Computed values

r2SCAN+D3(BJ)-ATM predicts that Zr substituting for Y in CaYRh4Ge4 [P4/mmm] (1 in 4) has an electronic density of states near the Fermi level (within about 0.4 eV) of 0.394 states/eV per atom.